| compound | space group | case | functional | remark | result | experiment |
|---|---|---|---|---|---|---|
| cubic Ta3Mn | #223 | - | r²SCAN+rVV10 | - | electronic DOS in a window of about ±0.4 eV centered on the Fermi energy 0.991 states/eV per atom | - |
| Cd3ZnSSe3 | P3m1 | Bi substituting for Se (site 2 of 3), 1 in 12 | AM05 | doubtful: the moment doesn't fit the electron count, so bands are partly filled on this k-mesh | M_tot per cell 0.667 μB; largest local spin magnetic moment μ_spin 0.192 μB | - |
| orthorhombic HfRuCoAl | #44 | - | r2SCAN | - | compression modulus 203 GPa | - |
| monoclinic Y8FeGa2 | #12 | (110) facet, 14.3 Å slab | r²SCAN+rVV10 | - | E_surf 1.17 J m⁻² | - |
| Sn2HfF8 | - | neutral F vacancy (VF) (site 3 of 3) in a sheet, 33-site supercell, all Δμ = 0 relative to the elemental phases | r2SCAN | - | formation energy 5.16 eV | - |
| orthorhombic Zr3GeN | #63 | O replacing N (ON), 1/6 substitution | HSE06 | - | energy of substitution -1.54 eV | - |
| Sc9NbGe6 | P1 | middle pair | HSE12s | doubtful: the average over energy may be far from the value at the Fermi level itself, and can even change the other way | electronic DOS in a window of about ±0.4 eV centered on the Fermi energy 0.463 states/eV per atom | - |
| Y2Sc5GaN8 | C222 | neutral N vacancy (next to 1 Ga, 4 Sc and 1 Y), 32-atom cell, from the pure elements | r²SCAN+D3(BJ) | - | formation energy 3.26 eV | - |
| A15 V3Ni | - | Mo replacing vanadium (Mo_V), 1/24 substitution | HSE06 | - | energy of substitution 0.42 eV | - |
| Ti4Nb4Ir | I4/mmm | - | SevenNet-l3i5 (machine-learned potential) | - | atomic volume 17.0 Å3/atom | - |
| CoNiGe | Pmc21 | neutral Ni vacancy (next to 4 Co, 5 Ge and 4 Ni), 24-atom cell | HSE06 | - | electronic DOS in a window of about ±0.4 eV centered on the Fermi energy 0.378 states/eV per atom | - |
| aluminium (Al) | - | substitutional Ta impurity (TaAl), x_Ta = 6.25% | HSE06 | - | electronic DOS in a window of about ±0.4 eV centered on the Fermi energy 0.392 states/eV per atom | - |
| monoclinic ZrTa8Nb2 | #12 | (001) facet, 7.1 Å slab | HSE06 | - | calculated band gap E_g 0.00 eV | - |
| Co4InS8 | F-43m | (001) surface, 4.8 Å film | PBEsol+DMFT | - | largest lasting magnetic moment of any d shell in the paramagnetic regime 0.429 μB; max. d-shell μ_inst 1.496 μB; m*/m_band 1.501 | - |
| Nb5Cr4Al | P4/mmm | (101) surface, 12.2 Å film | HISS | - | electronic DOS in a window of about ±0.2 eV centered on the Fermi energy 0.474 states/eV per atom; spin polarization P close to the Fermi level -36.51 %; largest local spin magnetic moment μ_spin 4.003 μB | - |
| tetragonal Ba2SrFeO6 | #87 | (100) facet, 5.9 Å slab | HSE06 | - | net magnetic moment μ 0.20 μB/atom | - |
| monoclinic Hf3SnS8 | #10 | free-standing 2D crystal, layer number N = 1 | r²SCAN+D3(BJ) | - | average nearest-neighbour interatomic distance 2.535 Å; z_max − z_min of the atomic positions 3.067 Å; unit-cell parameter a 3.642 Å; length of lattice vector b 12.66 Å | - |
| tetragonal Ag2WSe4 | #121 | free-standing 2D crystal, 2L | optB86b-vdW | - | electron affinity χ 4.20 eV | - |
| orthorhombic Mg2Y2Cu | #72 | (110) facet, 11.5 Å slab | HSE12 | doubtful: it includes the strain energy of another functional's geometry | E_surf 0.99 J m⁻² | - |
| hexagonal YGaO3 | P63cm | Hf substituting for Ga, 1 in 6 | HSE06 | doubtful: the k-mesh, or the interpolation on it, may be too coarse | calculated maximum gap around the Fermi energy 3.951 eV | - |
| Mn5Fe | - | slab cut parallel to the (010) plane, ~11 Å thick, outermost Mn replaced by Cr | LDA | doubtful | workfunction 5.23 eV | - |
| InGa3Al3N7 | R3m | neutral N vacancy (site 2 of 7), 42-atom cell, from the pure elements | HSE06 | doubtful: it includes the strain energy of another functional's geometry | formation energy 3.63 eV | - |
| NiAg2Cu5 | Pmmm | neutral C interstitial, 32-atom cell, from the pure elements | TM | doubtful: it includes the strain energy of another functional's geometry | formation energy 1.31 eV | - |
| trigonal RuCu3Al6 | #156 | neutral Al vacancy (VAl) (site 3 of 6), 30-atom simulation cell | HSE06 | - | electronic DOS in a window of about ±0.4 eV centered on the Fermi energy 0.236 states/eV per atom | - |
| monoclinic Cs6Li9S2Br13 | #8 | close dopant pair | SevenNet-l3i5 (machine-learned potential) | - | energy of the pair relative to the two isolated defects -1.327 eV | - |
| ZnSnSbBi | - | slab cut parallel to the (11-20) plane, approximately 9 Å thick, indexed in the ordered unit cell, with P on the outermost Bi sites | PBEsol | - | electron affinity χ 4.46 eV | - |
| monoclinic ordered Sn0.0625Si0.4375Ge0.5 | #5 | P replacing Ge (PGe) (site 2 of 4), 1/24 substitution | r2SCAN | - | unit-cell parameter a 7.919 Å; length of lattice vector b 11.23 Å; lattice constant c 7.917 Å; average of the 4 shortest interatomic distances from the doping site 2.388 Å; relative change in volume per atom -0.506 % | - |
| Ca4Al3Si | Pmm2 | Zn substituting for Si, 1 in 4 | r²SCAN+SOC | doubtful: it includes the strain energy of another functional's geometry | energy of substitution 0.82 eV | - |
| tetragonal NbGa | #141 | - | PBEsol | - | lowest ω_opt(Γ) (< 0 if imaginary) 61.33 cm^-1 | - |
| Sr2PtIn6 | P-3m1 | (10-10) surface, 11.4 Å film | r2SCAN | doubtful | electronic DOS in a window of about ±0.2 eV centered on the Fermi energy 0.453 states/eV per atom | - |
| rhombohedral Ca4Ag2ZnGa | #166 | (11-20) facet, 12.8 Å slab | GAM | - | electronic DOS in a window of about ±0.2 eV centered on the Fermi energy 0.733 states/eV per atom | - |
| zinc-blende GaN | F-43m | Mn substituting for Ga, 1 in 16 | WC | doubtful | calculated maximum gap around the Fermi energy 0.857 eV | undoped GaN (zincblende, F-43m): band gap = 3.3 eV (0 K, direct) |